{"formula": "spinel germanium(IV) nitride", "case": "+3% strain applied along the [111] axis", "xc": "PET-OMat-S (machine-learned potential)", "volume per atom [Å³/atom]": 10.5}
{"formula": "Tl2Ga2S3Te", "sg": "P3m1", "case": "under 1 GPa pressure", "xc": "rVV10", "volume per atom [Å³/atom]": 27.2}